{"compound": "a-Al0.2857Mg0.1429O0.5714", "system": "aluminum-site germanium (Ge_Al), averaged over sites", "method": "hybrid DFT (HSE06)", "remark": "this method missed its lab check; a learned potential made the glass", "vertical trap level above the valence band edge for q = 0 → +1 [eV]": 1.52, "vertical defect level below Ec, charge state 0 to +1 [eV]": 3.65, "vertical trap level above the valence band edge for q = -1 → 0 [eV]": 1.11, "vertical defect level below Ec, charge state -1 to 0 [eV]": 4.07}
{"compound": "a-Se55As33Ga12", "method": "r2SCAN+rVV10", "remark": "a learned potential made the glass; this method failed its lab check; its conductivities tend to be low", "Allen-Feldman thermal conductivity at 600 K [W/(m·K)]": 0.166}
{"compound": "a-Se59Ge23Sb18", "method": "r2SCAN+rVV10", "remark": "a learned potential made the glass", "high-frequency dielectric constant ε∞": 9.38, "static dielectric constant (electronic + ionic)": 20.2}
{"compound": "a-Si0.88Al0.12O1.44N0.34", "method": "a learned potential", "mass density [g/cm3]": 2.460, "number density [atoms/nm³]": 73.801, "mean cation co-ordination number": 4.003}
{"compound": "a-S48Te27Ge25", "method": "r2SCAN+rVV10", "remark": "a learned potential made the glass; this method failed its lab check; its conductivities tend to be low", "κAF at 300 K [W/(m·K)]": 0.150, "heat diffusivity at 300 K [mm²/s]": 0.123}
{"compound": "amorphous As40In9Se51", "method": "r2SCAN with HSE06's shift", "remark": "a learned potential made the glass; this method failed a lab check: Tauc gap, between like materials", "calculated Tauc band gap [eV]": 1.352}
{"compound": "a-HfO2-SiO2-La2O3-TiO2 (25.4 mol% SiO2, 11.6 mol% TiO2 and 5.8 mol% La2O3, balance HfO2)", "method": "r2SCAN+rVV10", "remark": "a learned potential made the glass", "harmonic vibrational heat capacity per unit mass at 100 K [J g⁻¹ K⁻¹]": 0.143, "harmonic vibrational heat capacity per unit mass at 150 K [J g⁻¹ K⁻¹]": 0.213, "harmonic vibrational heat capacity per unit mass at 200 K [J g⁻¹ K⁻¹]": 0.268, "harmonic vibrational heat capacity per unit mass at 250 K [J g⁻¹ K⁻¹]": 0.310, "harmonic vibrational heat capacity per unit mass at 300 K [J g⁻¹ K⁻¹]": 0.342, "harmonic vibrational heat capacity per unit mass at 400 K [J g⁻¹ K⁻¹]": 0.386}
{"compound": "amorphous La64Hf30Zr6 oxide", "method": "r2SCAN+rVV10", "remark": "a learned potential made the glass; this method failed its lab check; its conductivities tend to be low", "Allen-Feldman thermal conductivity at 600 K [W/(m·K)]": 0.852}
{"compound": "amorphous Hf80Mg12Sr8 oxynitride with 6% N", "method": "r2SCAN+rVV10", "remark": "a learned potential made the glass", "high-frequency dielectric constant ε∞": 4.32, "static dielectric constant (electronic + ionic)": 19.4}
{"compound": "amorphous Hf56Zr32Al12 oxynitride with 11% N", "method": "r2SCAN+rVV10", "remark": "a learned potential made the glass", "Cahill-Pohl minimum thermal conductivity at 300 K [W/(m·K)]": 0.97, "κ_min (Cahill-Pohl, high-T limit) [W/(m·K)]": 1.1, "longitudinal speed of sound [km s⁻¹]": 5.11, "transverse sound speed cT [km s⁻¹]": 2.68}
{"compound": "amorphous Si73La27 oxynitride with 38% N", "method": "DFT (r2SCAN)", "remark": "a learned potential made the glass", "formation energy per atom (ΔEf) [eV/atom]": -2.384}
{"compound": "a-SiO0.63N0.91", "method": "r2SCAN+rVV10", "remark": "a learned potential made the glass", "harmonic vibrational heat capacity per unit mass at 500 K [J g⁻¹ K⁻¹]": 0.961, "harmonic vibrational heat capacity per unit mass at 600 K [J g⁻¹ K⁻¹]": 1.03}
{"compound": "amorphous Hf37Zr33Al30 oxynitride with 15% N", "method": "r2SCAN with HSE06's shift", "remark": "a learned potential made the glass", "calculated Tauc band gap [eV]": 4.162, "RI at 633 nm": 2.140}
{"compound": "a-B2O3-Al2O3-MgO-SiO2 (28.6 mol% MgO, 14.3 mol% Al2O3 and 12.7 mol% SiO2, balance B2O3)", "method": "r2SCAN+rVV10", "remark": "a learned potential made the glass", "mean Born effective charge (BEC) on aluminum atoms [e]": 2.78, "mean Born effective charge (BEC) on boron atoms [e]": 2.19, "mean Born effective charge (BEC) on magnesium atoms [e]": 2.06, "mean Born effective charge (BEC) on oxygen atoms [e]": -1.62, "mean Born effective charge (BEC) on silicon atoms [e]": 3.14}
{"compound": "a-Te68Si20In12", "method": "r2SCAN+rVV10", "remark": "a learned potential made the glass", "high-frequency dielectric constant ε∞": 10.1, "static dielectric constant (electronic + ionic)": 18.9}
{"compound": "a-Si0.95N0.05 (2.344 g/cc)", "method": "r2SCAN+rVV10", "remark": "a learned potential made the glass", "elastic modulus [GPa]": 122.472, "mean nearest-neighbour bond distance [Å]": 2.317, "formation energy per atom (E_form) [eV/atom]": 0.177, "hydrostatic pressure [GPa]": -0.244}